1. amorphous In-Ga oxide (In:Ga = 1:5), O atom (bonded to 2 In and 1 Ga; 3.54 Å from the defect) at an O vacancy holding one H (charge -1; as H on metal; the missing O was bonded to 1 In and 2 Ga; nearest metals Ga at 1.3 Å, Ga at 2.0 Å, In at 2.2 Å, Ga at 3.5 Å and Ga at 3.6 Å): HSE06 on r²SCAN geometries (remark: such values missed their lab check; a learned potential made the glass; metals trap two of the electrons, and in HSE06 such forms are almost never as stable as charge +1) oxygen-17 quadrupolar coupling C_Q 1.93 MHz
2. non-crystalline In-Zn oxide of metal composition In:Zn = 1:5, O atom (bonded to 2 In and 2 Zn; 3.04 Å from the defect) at interstitial H (charge -1; as H on metal; nearest metals In at 1.8 Å, Zn at 1.8 Å, Zn at 2.8 Å, Zn at 2.9 Å and Zn at 3.0 Å): r²SCAN (remark: such values missed their lab check; a learned potential made the glass; usually not the lowest form at this charge) oxygen-17 quadrupolar coupling C_Q 1.79 MHz, η (EFG) 0.12
3. non-crystalline Ga-Zn oxide of metal composition Ga:Zn = 2:1, O atom (bonded to 2 Ga and 1 Zn at 1.82 to 2.00 Å), melt-quench model no. 6, without defects: r²SCAN (remark: such values missed their lab check; a learned potential made the glass) oxygen-17 quadrupolar coupling C_Q 5.37 MHz, η (EFG) 0.83
4. non-crystalline In–Ga–Zn oxide with [In]:[Ga]:[Zn] = 2:1:3, O atom (bonded to 1 In, 1 Ga and 2 Zn; 3.01 Å from the defect) at an O vacancy holding one H (charge -1; as H on metal; the missing O was bonded to 1 In and 3 Zn; nearest metals In at 1.6 Å, Zn at 2.0 Å, Zn at 2.0 Å, Zn at 2.2 Å and Zn at 3.1 Å): LAK on r²SCAN geometries (remark: such values missed their lab check; a learned potential made the glass; it may ionize in a larger cell; metals trap two of the electrons, and in HSE06 such forms are almost never as stable as charge +1) oxygen-17 quadrupolar coupling C_Q 1.98 MHz
5. non-crystalline Ga-Zn oxide of metal composition Ga:Zn = 1:1, O atom (bonded to 3 Ga; 3.64 Å from the defect) at interstitial H (charge -1; as a hydroxyl; nearest metals Zn at 2.5 Å, Ga at 2.5 Å, Zn at 2.5 Å, Ga at 2.6 Å and Ga at 3.0 Å): HSE06 on r²SCAN geometries (remark: such values missed their lab check; a learned potential made the glass; metals trap two of the electrons; includes a lasting rearrangement of the glass) oxygen-17 quadrupolar coupling C_Q 5.51 MHz
6. non-crystalline In–Ga–Zn oxide with [In]:[Ga]:[Zn] = 2:3:1, O atom (bonded to 1 In and 2 Ga at 1.86 to 2.17 Å), melt-quench model no. 6, without defects: HSE06 on r²SCAN geometries (remark: such values missed their lab check; a learned potential made the glass; the sign means little, as η is near 1) oxygen-17 quadrupolar coupling C_Q 5.96 MHz
7. amorphous In-Ga-Zn oxide (In:Ga:Zn = 1:4:1), O atom (bonded to 2 In and 1 Ga; 2.93 Å from the defect) at an O vacancy (charge 0; the missing O was bonded to 2 Ga and 1 Zn; nearest metals Ga at 1.6 Å, Zn at 1.7 Å, Ga at 2.2 Å, Ga at 2.6 Å and In at 3.3 Å): HSE06 on r²SCAN geometries (remark: such values missed their lab check; a learned potential made the glass) oxygen-17 quadrupolar coupling C_Q 6.35 MHz
8. non-crystalline In-Ga oxide of metal composition In:Ga = 2:1, O atom (bonded to 2 In and 1 Ga; 2.55 Å from the defect) at an O vacancy (charge 0; the missing O was bonded to 2 In and 2 Ga; nearest metals In at 1.7 Å, Ga at 1.7 Å, In at 2.1 Å, Ga at 2.9 Å and Ga at 3.6 Å): HSE06 on r²SCAN geometries (remark: such values missed their lab check; a learned potential made the glass; includes a lasting rearrangement of the glass) oxygen-17 quadrupolar coupling C_Q 5.62 MHz